First-principles data

At the ωB97M-V//ωB97X-D3(BJ) level, the gas-phase dissociative ionization e⁻ + dmap → CH2NMe2⁺ + MeCHO + 2 e⁻ (parent molecule: 1-dimethylamino-2-propoxyl radical) (remark: not checked against measurements) shows a 0 K thermochemical threshold energy of 5.48 eV.
According to PBE0-D3(BJ)/SMD//B3LYP-D4, the oxidative reaction of H$_{2}$O$_{2}$ with the Si–H bond of Si(GeH$_{3}$)(SiH$_{3}$)(OH)–H (a molecular model of SiGe) in aqueous medium (multistep oxidation in 1 M etchant with 3 extra explicit solvent waters) (remark: this method missed its lab check) has an overall free-energy barrier ΔG‡ (25 °C, largest climb from the reactants or any earlier minimum) of 107.0 kJ mol⁻¹ and a log₁₀(k$_{TST}$/s⁻¹) per bond (25 °C, [etchant] = 1 M) of -5.9.
According to DFT-LDA, wurtzite GaN with Lu on 16.7% of the cation sites ((0001) film at 0% biaxial strain, one quasi-random Ga40Lu8N48 cell) (remark: not checked against measurements) has a longitudinal acoustic velocity along c (open circuit) of 6.63 km/s.
According to r²SCAN on an unrelaxed geometry taken from a crystal, gaseous Mo(C5H4tBu)2(S2) (from the crystal with space group P21/c, 4 formula units per primitive cell) has an energy of the S = 1 state relative to the S = 0 state of 177 kJ/mol.
According to r²SCAN+rVV10, an isolated slab with 3 metal-atom layers built from bulk P21/c HfO$_{2}$ in the (101) orientation (before adsorption) (remark: not checked against measurements; the film left that phase as it relaxed, and what it became depends on the search) has an ECoN in cation layer 1 from the surface (mean of both sides) of 4.6 and an ECoN in cation layer 2 from the surface (mean of both sides) of 5.0.
According to r²SCAN-D4//ωB97X-D3(BJ), gas-phase B$_{2}$(OH)$_{4}$ fragmenting into HOB(OH)B(O)OH and atomic hydrogen (parent molecule: tetrahydroxydiboron) (remark: not checked against measurements) has a bond dissociation energy D_0 of 4.18 eV.
According to scalar-relativistic r²SCAN, an isolated pair of neutral Ge and Hg atoms (lowest electronic state found, spin-unrestricted) has an excess of α over β electrons at an interatomic distance of 0.4 Å of 0.00, an excess of α over β electrons at an interatomic distance of 0.45 Å of 0.00, an excess of α over β electrons at an interatomic distance of 0.5 Å of 0.00, an excess of α over β electrons at an interatomic distance of 0.6 Å of 0.00, an excess of α over β electrons at an interatomic distance of 0.7 Å of 0.00 and an excess of α over β electrons at an interatomic distance of 0.8 Å of 0.00.
At the r²SCAN+rVV10//rev-vdW-DF2 level, the reaction CHNH2* → NH2* + CH* on Si-terminated ZrSi2(021) (axes c < a < b) (remark: the same calculation in rev-vdW-DF2 missed its lab check) shows a transition-state energy relative to the adsorbed reactant of 1.42 eV.
According to PBE0-D3(BJ)/SMD//B3LYP-D4, the breaking of the Ga-N bond in a cluster model of GaN, Ga(OH)$_{2}$(H$_{2}$O)-NHGa(OH)$_{2}$(H$_{2}$O), on reaction with H$_{2}$PO$_{4}$⁻ in the aqueous phase (3 added explicit waters, c(etchant) = 1 mol/L, via initial addition of the new group to the metal) (remark: this method missed its lab check; the change with temperature is unreliable; the metal has fewer neighbors than in many solids, so may react far more easily than its film; the metal may hold too few waters; ωB97M-V's barriers on metals are below measured ones; forms with a further bridge, which can be much lower, were left out) has a log₁₀(k$_{TST}$/s⁻¹) per bond (80 °C, [etchant] = 1 M) of 3.5 and a log₁₀(k$_{TST}$/s⁻¹) per bond (160 °C, [etchant] = 1 M) of 5.1.
According to r²SCAN+rVV10, polar orthorhombic (Pca21) ZrO2 with La on 3.12% of the cation sites, Gd on 3.12% of the cation sites and compensating vacancies on 1.56% of the O sites (stress-free, one quasi-random Zr30LaGdO63 cell, uniform polarization reversal with the polar and spacer layers swapping roles) (remark: not checked against measurements) has a polarization switching barrier of 38.6 meV per formula unit, an energy of the switched state referenced to the as-built state, dopants staying on the same sites of 18.4 meV per formula unit and a ½ΔP on switching, c-axis component of 47.4 μC/cm2.
According to DFT (PBEsol), anatase TiO$_{2}$ co-doped with 1 Al and 1 Sb on Ti sites per 8 formula units (lowest in energy of the arrangements tried, relaxed to σ$_{ij}$ = 0, P$\bar{4}$2m space group, indexed on the ideal anatase cell with a ≤ b) (remark: the same calculation in r2SCAN+rVV10 missed its lab check) has a polar soft-mode frequency ω$_{SM}$ along a of 235 cm-1, a polar soft-mode frequency ω$_{SM}$ along b of 235 cm-1, a wavenumber of the soft transverse optical phonon polarised along c of 364 cm-1, a relative weight of the soft mode in the phonon part of the permittivity (E ∥ a) of 0.12, a soft-mode dielectric strength normalised to the sum over all polar phonons (E ∥ b) of 0.12 and a relative contribution of the soft mode to the lattice dielectric constant along c of 0.47.
At the r²SCAN+rVV10 level, WCl$_{5}$ on clean NiSi(010) (Pnma setting, b the shortest axis) (molecularly adsorbed at 0.89 per nm²) (remark: the thin slab distorts; the surface is metastable, as it has a lower form; at best metastable, as a reacted form is lower in r2SCAN+rVV10) shows a closest bonding distance of adsorbate W to surface Ni of 3.08 Å, a closest bonding distance of adsorbate W to surface Si of 2.53 Å, a closest bonding distance of adsorbate Cl to surface Ni of 2.26 Å, a closest bonding distance of adsorbate Cl to surface Si of 2.22 Å and a largest-magnitude change in W-Cl bond length on adsorption (signed) of 0.388 Å.
According to one-shot HSE06 on r²SCAN+rVV10 orbitals and geometries, a free-standing ZrO$_{2}$ slab (parent phase: tetragonal P42/nmc, orientation: (101), cation layers: 6) (indexed on a 3.6 × 3.6 × 5.2 Å cell, 1×2 cell, bare, doped with 2 Y for Zr and 1 O vacancy per 91 Å² cell, dopants in the second cation layer) (remark: not checked against measurements; the k-mesh can miss a band edge) has an ionization potential (IP) at the face nearest the dopants of 7.52 eV, an ionization energy at the surface far from the dopants of 8.07 eV, a depth of the conduction band minimum below the vacuum level of the face near the dopants of 1.90 eV, an electron affinity of the far surface of 2.44 eV and a calculated bandgap energy (counting any surface states) of 5.62 eV.
According to HSE06 ΔSCF on r²SCAN geometries, an O atom (neighbours Ga at 1.82 Å (which has 4 O), Ga at 1.92 Å (5 O), Ga at 1.98 Å (4 O); 2.71 Å from the defect) at an O vacancy holding one H (charge +1; as H on metal; the missing O was bonded to 3 Ga; nearest metals Ga at 1.8 Å, Ga at 2.0 Å, Ga at 2.9 Å, Ga at 3.0 Å and Ga at 3.4 Å) in a-Ga$_{2}$O$_{3}$ (remark: not checked against measurements; a learned potential made the glass; without the cell's charged background, about 0.2 eV higher per unit of positive charge) has an O 1s core-level shift (CLS) from the mean O binding energy in the pristine film of 0.13 eV.
According to PBEsol + Boltzmann transport with a constant mean free path, LaNi$_{2}$Sn$_{2}$ (space group #139) (geometry optimized at the r²SCAN level) (remark: the same calculation in r2SCAN missed its lab check) has an apparent Hall density at T = 295 K based on the magnitude of the average R$_{H}$ of 3.99 ×10²² cm⁻³ and a Hall mobility at 295 K normalized to a 1 nm mean free path of 1.29 cm²/(V s).
At the ωB97M-V//ωB97X-D3(BJ) level, the gas-phase DEA reaction LaCl$_{2}$Br + e⁻ → LaClBr⁻ + Cl (remark: not checked against measurements) shows a 0 K thermochemical threshold energy of 4.07 eV.
At the HSE06-D3(BJ)//r²SCAN+rVV10 level, the etch step (*O)SnF3 + HCl(g) → *OH + SnClF3(g) (HCl breaking the last Sn-O back bond; once the site has reacted with 2 HF; Sn in place of the reacting Si atom; the site also has a dative bond to *OH) on (101)-oriented α-cristobalite SiO$_{2}$ with 4.9 single surface silanol groups per square nanometer (1.63 nm² slab model) (remark: not checked against measurements) shows an E$_{ads}$ of the reactant (negative if bound) of -0.43 eV, a net energy change from isolated reactants to isolated products of 0.55 eV and a ΔE$_{rxn}$ (separated reactants → separated products, best site found) of 0.47 eV.
At the rev-vdW-DF2 level, the reaction CH3CCH* → CH3C* + CH* on Si-terminated C54-TiSi2(111) shows a d(C–C) at the saddle point for the bond being cleaved of 2.07 Å, a magnitude of the imaginary vibrational wavenumber at the saddle point, slab kept rigid of 311 cm-1, a Q$_{ads}$^TS (Bader, net) of -2.64 e and a ZPE correction to the forward barrier of -0.09 eV.
According to PBE0-D3(BJ)//ωB97X-D3(BJ), gaseous TaCl5(PMe3) (name: pentachloro(trimethylphosphine)tantalum) (remark: not checked against measurements) has a vertical ionization energy of 9.40 eV, an adiabatic ionization potential of 8.67 eV, an E(neutral) − E(anion) with both at the neutral equilibrium geometry of 1.83 eV, an adiabatic electron affinity EA_ad of 2.13 eV and a vertical detachment energy of the anion of 2.44 eV.
At the r2SCAN meta-GGA level, an O vacancy near the interface of amorphous Al2O3 on amorphous InGaZn4O7 (3.8 Å into the amorphous InGaZn4O7 from interface 2, at a site bonded to 1 Ga + 1 In + 1 Zn, Fermi level at the VBM of amorphous InGaZn4O7, against O2 molecules) (remark: one site in one model; the defect moves or rebonds away from this site; a nearby site is lower; a lower state of another sort isn't counted; not converged with the cell's size; a lower structure may be missing; not checked against measurements) shows a formation energy for a defect charge of +2 of 2.55 eV.
According to HSE06-D3(BJ)//r²SCAN+rVV10, the etch step (*Si)CF3 → *SiF + CF2(g) (CF2 leaving; once the site has reacted with 2 F2; C in place of the reacting Si atom) on F-terminated Si(100)-(2×1) (one F per dimer atom) (1.18 nm² slab model) (remark: not checked against measurements; may include the relief of strain in an etched pit; other bonds change too) has a reaction energy (to the adsorbed products, before desorption) of 0.99 eV.
At the r²SCAN-D4//ωB97X-D3(BJ) level, gaseous AlMe2(StBu) (name: (tert-butanethiolato)dimethylaluminium) (remark: not checked against measurements) shows a vertical ionization energy of 8.62 eV, an adiabatic ionization potential of 8.06 eV, an adiabatic electron affinity EA_ad of 0.32 eV and a vertical detachment energy of the anion of 1.25 eV.
At the r²SCAN molecular dynamics level, a recoil event initiated on the nitrogen sublattice of silicon nitride (beta-Si$_{3}$N$_{4}$, struck atom on a threefold rotation axis, 3 bonds to Si, box of 182 atoms at 0 K, initial kinetic energy 22.6 eV directed at approx. 3° to [$\bar{1}$010], 50° from the vector to a bonded atom, Si atom 1.1 Å ahead and 1.3 Å off the recoil line, single simulation) shows a final N$_{vac}$(N) of 1, a final N$_{vac}$(Si) of 0.00, a total number of atoms left in interstitial, off-lattice or antisite positions of 2, a N$_{repl}$ (same-species replacements) of 1 and a final distance of the primary recoil atom from its original lattice site of 2.6 Å.
According to RPBE//rev-vdW-DF2, the reaction Al(N(CH3)2)3* + RhCl(PF3)2* → Al(N(CH3)2)3Cl* + Rh(PF3)2* on Al/Rh-terminated RhAl(110) (remark: the saddle is only one stage's, and another may be higher; a much lower path may exist; DFT didn't follow the whole path) has an activation barrier with respect to the separately adsorbed reactants of 2.74 eV.